First-principles data

NaCl-type cerium monosulfide / LAK / elastic constant C33 180 GPa / elastic constant C44 24.9 GPa / elastic constant C66 24.9 GPa
weissbergite (thallium antimony disulfide) (space group P-1) / revPBE / electronic permittivity 5.31 [observed: electronic permittivity = 10.732 (300 K, refractive index dispersion)]
Cs2HfF6 (space group P-3m1) / B3LYP (remark: without LO-TO splitting) / top optical phonon 570 cm⁻¹
B3 magnesium monosulfide / vdW-DF2 / calculated band gap 3.3 eV